formula; system; functional; remark; result
amorphous In-Ga mixed oxide with a molar In-to-Ga ratio of 3:1; "O atom (bonded to 4 In; 3.02 Å from the defect) at an O vacancy holding one H (charge +1; as H on metal; the missing O was bonded to 4 In; nearest metals In at 2.2 Å, In at 2.4 Å, In at 2.6 Å, In at 2.7 Å and Ga at 2.9 Å)"; LAK on r²SCAN geometries; "such values missed their lab check; a learned potential made the glass"; nuclear quadrupole coupling constant C_Q of ¹⁷O 3.13 MHz
a-In–Ga–Zn–O with cation ratio In:Ga:Zn = 10:1:1; "O atom (bonded to 1 In, 1 Ga and 1 Zn; 3.72 Å from the defect) at interstitial H (charge -1; as a hydroxyl; nearest metals In at 2.4 Å, In at 2.7 Å, In at 2.8 Å, Ga at 2.9 Å and In at 3.4 Å)"; DFT-r2SCAN; "such values missed their lab check; a learned potential made the glass; the structure isn't a minimum in HSE06; it may ionize in a larger cell; metals trap two of the electrons, and in HSE06 such forms are almost never as stable as charge +1; includes a lasting rearrangement of the glass"; "nuclear quadrupole coupling constant C_Q of ¹⁷O 4.92 MHz; η (EFG) 0.51"
a single H adatom on Ir(110); -; DFT-PBEsol; -; "shortest interatomic distance to Ir at the equilibrium adsorption site (lowest in energy) 1.78 angstrom; perpendicular height over the clean surface's highest atom, in the most favorable site 1.16 angstrom; Bader charge q in the most favorable site -0.11 e; magnitude of the adatom's Hirshfeld magnetic moment (spin only) at the lowest-energy site 0.00 μB"
2H-MoTe2 (P63/mmc) with I on 1% of the Te sites (2.6×10²⁰ cm⁻³); bulk layered crystal, periodic array of neutral dopants, at the undoped r2SCAN+rVV10 lattice, no spin-orbit coupling; r²SCAN on r²SCAN+rVV10 geometries; not checked against measurements; "rigid-band Fermi level above the CBM of the pristine host at the same electron density 0.079 eV; rigid-band density of states at the Fermi level of the undoped host at the same electron concentration 5.1e+21 per eV per cm³"